Calculated properties

Within r²SCAN+rVV10, a Cl atom (in Cl3Hf; bonded to Hf; one of 3 alike) of the adsorbed product of the step Si-H* + HfCl4 → Si-HfCl3* + HCl on H-terminated Si(110) (one H per top-layer Si atom) (adsorbed at a surface density of 0.80 × 10¹⁴ per cm²) (remark: the product may have lower forms) is found to have a bond length Cl-Hf of 2.30 Å and a height above the adsorbate-free surface's top heavy atom of 3.5 Å.